transition-state theory on rev-vdW-DF2//r2SCAN+rVV10 gives the reaction Mo(CO)6 → Mo(CO)5* + CO* at a full inhibitor layer of acetic acid (bound by AcOH → C2H3O* + O* + ½ H2; 3.9 per nm²) on clean Mo(110) (supercell area 1.54 nm², p_gas = 10 Pa) (remark: not checked against measurements; from a constrained structure, not a true saddle; other bonds change too; with estimated vibrations) a log10 of the net rate per site in s⁻¹, ignoring competing reactions (150 °C) of -13.1, a log10 of the net rate per site in s⁻¹, ignoring competing reactions (250 °C) of -11.3 and a log10 of the net rate per site in s⁻¹, ignoring competing reactions (350 °C) of -10.1.
transition-state theory on ωB97M-V//r2SCAN+rVV10 predicts that the reaction F* + MoOCl4 → MoOFCl4* (bound by one of its O in the place of that F) on a-SiO₂ (F coverage: 4.1 nm⁻²) (supercell area 1.45 nm², p_gas = 10 Pa) (remark: r2SCAN+rVV10 missed its lab check on sticking probabilities; one patch of a glass that a learned potential made; the product can fall back, so it assumes a further step that takes 1 s; the slab has a lower form; with estimated vibrations) has a log10 of the net rate per site in s⁻¹, ignoring competing reactions (150 °C) of -20.6, a log10 of the net rate per site in s⁻¹, ignoring competing reactions (250 °C) of -19.3, a log10 of the net rate per site in s⁻¹, ignoring competing reactions (350 °C) of -18.5 and a log10 of the net rate per site in s⁻¹, ignoring competing reactions (450 °C) of -17.8.